Within collision-limit rate theory on PBE0-D3(BJ)//ωB97X-D3(BJ), the gas-phase ligand exchange AlF3 + In(CH3)3 → Al(CH3)F2 + In(CH3)2F (remark: not checked against measurements; no saddle was found, and the real rate may be far lower; the pair may be trapped as a complex) is found to have a log10 of the upper-bound bimolecular rate constant in cm³/(molecule·s) at 100 °C (high-pressure limit) of -14.7, a log10 of the upper-bound bimolecular rate constant in cm³/(molecule·s) at 200 °C (high-pressure limit) of -13.4, a log10 of the upper-bound bimolecular rate constant in cm³/(molecule·s) at 300 °C (high-pressure limit) of -12.6 and a log10 of the upper-bound bimolecular rate constant in cm³/(molecule·s) at 400 °C (high-pressure limit) of -12.1.
Within rev-vdW-DF2//r2SCAN+rVV10, initially bare Nb(110), after adsorbing 19.6 F per nm² (0.92 nm² cell) (remark: a rebuilt layer, which a real surface needn't reach; r2SCAN+rVV10 missed its lab check on level shifts) is found to have a Φ of 5.89 eV and a ΔΦ relative to the unmodified surface of 1.17 eV.
Within ωB97M-V/C-PCM//B3LYP-D4, Si-Si bond cleavage in Si(SiH3)(OH)2-SiH3 (a cluster model of silicon) by F⁻ in aqueous solution (without additional explicit water molecules, etchant 1 mol L⁻¹, associative route) (remark: this method missed its lab check; with so few waters the separated reactants lie too high, so the etchant seems too reactive) is found to have a Gibbs energy change ΔG for forming the prereaction complex from the separated reactants at 25 °C of -38.8 kJ mol⁻¹, a ΔG of TS1 for Si-F bond formation at 25 °C with respect to the separate reactants of -24.3 kJ mol⁻¹, a G(first intermediate, adduct) − G(separated reactants) at 25 °C of -53.3 kJ mol⁻¹, a relative Gibbs energy of TS2 (Si-Si cleavage, 25 °C, separated reactants = 0) of -51.4 kJ mol⁻¹, a relative Gibbs energy ΔG of INT2 (bond cleaved, incoming group bound to the central atom, 25 °C, separated reactants as zero) of -60.7 kJ mol⁻¹ and a TS3 free energy referenced to the free reactants (H transfer, 25 °C) of -54.0 kJ mol⁻¹.
Be on Ga's site next to a vacancy of As in zinc-blende GaAs (space group F-43m) (net spin 0 μB at charge 0 and 1 μB at charge -1, in a metastable form at charge 0) was studied in DD-r2SCAN (remark: one charge is never the lowest (negative U); such values missed their lab check), where its PL band width W(0 K) for hole capture by the -1 state equals 0.13 eV.
Ga at the Σ5 symmetric tilt grain boundary with [001] tilt axis and (210) GB plane in bcc Mo (one impurity atom per 0.89 nm²) was studied in GGA-PBEsol (remark: only its sign in r2SCAN was checked against measurements), where its Rice-Wang strengthening energy per solute atom (positive = strengthening, negative = embrittling), solute in its most stable site on either fracture surface equals -1.22 eV.
Within r2SCAN on HSE06 geometries, the yttrium–yttrium complex (Y_Zr–Y_Zr) in baddeleyite (zirconium(IV) oxide) (charge -1, spin 1/2, about C1 symmetry, nucleus: O with 2 Zr at 2.00 to 2.14 Å and 1 Y at 2.18 Å, 2.87 Å from the atom with the most spin) (remark: this charge is never the stable one) is found to have a ¹⁷O NQCC of -1.31 MHz and a net unpaired spin inside the atomic Voronoi polyhedron of 0.049 electrons.
V_O + H near the interface of a-HfO2 on a-SiO2 (model 2) (a-HfO2 side of interface 1, d = 0.3 Å) was studied in HSE (remark: one site in one model), where its net spin moment of the cell at charge -1 equals 0.00 Bohr magnetons, its nearest-neighbor distance of the H atom, to Hf, charge state -1 equals 2.083 angstrom and its IAO-based partial atomic charge on H at total charge -1 equals -0.31 e.
An In atom (bonded to 6 O; 3.97 Å from the defect) at interstitial H (charge -1; as H on metal; nearest metals Ga at 1.5 Å, Ga at 2.2 Å, Ga at 2.6 Å, Ga at 3.2 Å and Ga at 3.3 Å) in amorphous In-Ga oxide (In:Ga = 1:5) was studied in r²SCAN (remark: not checked against measurements; a learned potential made the glass; usually not the lowest form at this charge; without the cell's charged background, about 0.2 eV higher per unit of positive charge; with the core hole its sign may differ), where its In 1s binding energy shift in the initial-state approximation, relative to the In mean in the pristine film equals 0.26 eV and its initial-state In 1s core-level binding energy shift relative to the same atom in the defect-free structure equals 0.10 eV.
the aqueous cleavage of the Si-O bond of Si(OH)3-OH by water (helped by acetic acid) (associative attack at 1 molar etchant, with 3 more water molecules included explicitly) was studied in PBE0-D3(BJ)/SMD//B3LYP-D4 (remark: this method missed its lab check), where its overall free-energy barrier ΔG‡ (25 °C, largest climb from the reactants or any earlier minimum) equals 64.8 kJ mol⁻¹ and its log₁₀(k_TST/s⁻¹) per bond (25 °C, [etchant] = 1 M) equals 1.4.
P in place of N at the 180° domain wall on (10-10) in wurtzite AlN (the zigzag inversion boundary IDB*, charge 0, one defect per 185 Å² of wall) was studied in LDA on r2SCAN+rVV10 geometries (remark: not checked against measurements), where its defect–domain-wall binding energy (positive = attractive) equals 0.036 eV and its magnitude of the energy change of the defect from one domain to the other equals 0.000 eV.
The band of the O-H stretch of OH bonded to Ga and In (2 modes per cell) at the reacting site before the step O-H* + AlMe3 → O-AlMe2* + CH4 on OH-terminated amorphous InGaZnO4 (6.9 OH nm⁻²) (cell area 1.2 nm²) was studied in rev-vdW-DF2 (remark: one small patch, and a learned potential made the glass), where its avg. bond length (stretching bonds) equals 0.974 angstrom.
Within r²SCAN, the bound B–vacancy pair, with the vacancy on the Ti site, in TiAlN2 (space group I4_1/amd, #141) (B with 3 N neighbours, one Al atom relocated onto the Ti sublattice, energy includes vacancy creation, μ(B) from α-rhombohedral B, μ(Ti) from pure Ti) (remark: not checked against measurements) is found to have an energy of solution ΔE_sol (ZPE not included) of 4.00 eV.
Within HISS + transition-state theory with a kT/h prefactor, a regular Al-O bond near the interface of amorphous Al2O3 on monolayer WSe2 (1.8 Å into the amorphous Al2O3 from interface 1, total charge 0, reaction: among the atoms of Al-O + HF, a step that breaks Al-O and O-H and forms Al-F and O-H) (remark: one path at one site in one model; a more direct path may be much lower; an end point may not be fully relaxed; may include a change elsewhere in the stack; not checked against measurements) is found to have a log10 kf (kf in s⁻¹, ZPE-corrected) at 125 °C of 2.9 and a log10 kf (kf in s⁻¹, ZPE-corrected) at 400 °C of 7.2.
Within r²SCAN, the scandium–boron complex (Sc_Si–B_Si) in 4H-carborundum (4H polytype, charge 0, C1 symmetry, atom: the defect's B, with 4 C as neighbours) is found to have an Einstein frequency along the stiffest axis (all other atoms fixed) of 787 cm^-1, a ν̃_E (intermediate-stiffness axis, all other atoms fixed) of 708 cm^-1 and a ν̃_E (softest axis, all other atoms fixed) of 528 cm^-1.
the reaction CH3CH2OH* → CH3CH2O* + H* on Ir(111) precovered with 2.9 CH2CHCH2 per nm² (1.03 nm² cell) was studied in RPBE//rev-vdW-DF2 (remark: the reactant is unbound in this method, so this means little), where its reaction barrier measured from the adsorbed reactant equals 1.17 eV.
RhCl2 adsorbed on the CH-precovered (7.9 nm⁻²), Al/Rh-terminated RhAl(110) surface (surface cell area 1.01 nm²) was studied in rev-vdW-DF2 (remark: this method missed its lab check on clean surfaces; the surface itself rearranges; the search may have missed a lower arrangement of the layer), where its formation energy with Rh(s), HCl(g) and H2(g) as reference states equals -2.87 eV and its change in adsorbate binding energy from the clean surface (positive = weakened, negative = strengthened) equals -1.23 eV.
The etch step HF(g) → F (on 1 Ge) + H (on 1 O) (HF splitting its H-F bond, starting over Ge and O) on bare GeO2 rutile (110) (1.07 nm² surface cell) was studied in r2SCAN+rVV10 (remark: sensitive to the slab's thickness; charges from the smooth valence density), where its overall Bader (AIM) charge on the atoms of gas-phase origin with the products adsorbed on the surface equals -0.03 e.
Within rev-vdW-DF2, the reaction Al(dmap)Cl2* → Al(dmap)Cl* + Cl* on Al/Cu-terminated η2-CuAl(001) (axes b < c < a) (dmap: 1-dimethylamino-2-propoxide) (remark: this method puts whole depositions too far uphill) is found to have a reaction energy relative to isolated adsorbed species, without coadsorbate interactions of -0.17 eV.
A C atom (in CH3; bonded to 3 H, and to Si of the surface) of reacted CH2 (turned into CH3 (with H from the slab, on Si)) on hydrogen-terminated silicon (111) with one hydrogen atom on each outermost silicon atom (adsorbed at a surface density of 0.87 × 10¹⁴ per cm²) was studied in HSE06 ΔSCF on r2SCAN+rVV10 geometries (remark: other products may be lower), where its BE(C 1s) relative to E_vac of the surface prior to adsorption (single-line experimental calibration) equals 288.75 eV.
the intermediate in the aqueous cleavage of the Ge-H bond of Ge(SiH3)3-H (a cluster model of SiGe) by NH2O⁻ (3 further explicit waters, etchant at 1 mol/L, associative path; at this point: adduct) was studied in ωB97M-V/SMD//B3LYP-D4, where its Wiberg bond order (WBO) of the germanium–hydrogen bond to the leaving group equals 0.71, its central Ge atomic charge (IAO) equals 0.06 e, its net atomic charge of the leaving H from IAO population analysis equals -0.25 e and its Wiberg bond index of the newly formed Ge–O bond equals 0.24.
The W PKA in tungsten(IV) sulfide (WS2) (2H, bonded to 6 S, 150-atom periodic cell, 0 K, lattice optimised with r2SCAN+rVV10, four-index PKA direction [0.69 0.31 -1 -0.51], 31° from the closest bond, path 1.2 Å from the S atom lying 2.1 Å ahead, ER = 17.2 eV (single run)) was studied in r2SCAN molecular dynamics, where its time at which the potential energy reaches its maximum equals 231.9 fs, its distance between the recoiling atom and its original site at the time of maximum PE equals 3.07 angstrom, its shortest S-S interatomic distance in the supercell during the trajectory equals 2.34 angstrom, its minimum S–W distance reached in the cell equals 1.97 angstrom and its shortest W-W interatomic distance in the supercell during the trajectory equals 2.35 angstrom.
Within ωB97X-D3(BJ), the transition state of the gas-phase reaction CoCp(CO) + Si(OOH)(OSiH3)3 → CoH(OOSi(OSiH3)3)Cp(CO) (singlet path; second reactant: a molecular model of a hydroperoxide; surface modeled: silica) is found to have an interatomic distance R(H-O) of the cleaving bond of 1.36 angstrom, a Mayer bond order of the breaking H–O bond of 0.30, a Co···H separation in the nascent bond of 1.48 angstrom, a Mayer bond order (MBO) of the Co–H bond being formed of 0.59, a Co···O separation in the nascent bond of 1.94 angstrom and a Mayer bond order (MBO) of the Co–O bond being formed of 0.50.
Within harmonic transition-state theory on optB88-vdW//rev-vdW-DF2, CH3CH2CH3* → CH3CHCH3* + H* on W(110) (remark: the same calculation in rev-vdW-DF2 missed its lab check on barriers) is found to have a log10 of the forward rate coefficient in s⁻¹ at 200 °C of 6.3, a log10 of the forward rate coefficient in s⁻¹ at 300 °C of 7.3, a log10 of the forward rate coefficient in s⁻¹ at 400 °C of 8.1, a log10(k_rev/s⁻¹) at 300 °C, per site at unit coverages of 4.9 and a log10 of the reactive uptake coefficient per gas-surface collision at T = 300 °C of -4.2.
Within DD-PBE0 on HSE06 geometries, an antimony dopant on a gallium site (Sb_Ga) in monoclinic gallium sesquioxide (charge +1, spin 1/2, on the Ga site with 6 O at a mean 2.00 Å, about Cs symmetry, nucleus: Ga with 4 O at 1.82 to 1.89 Å, 3.51 Å from the atom with the most spin, mean of 3 alike) (remark: this charge is never the stable one; the isotropic part lacks core polarization) is found to have an isotropic hf interaction constant a of ⁶⁹Ga of 25.2 MHz and an anisotropic part (A∥ − a_iso)/2 of the ⁶⁹Ga hyperfine interaction of 1.31 MHz.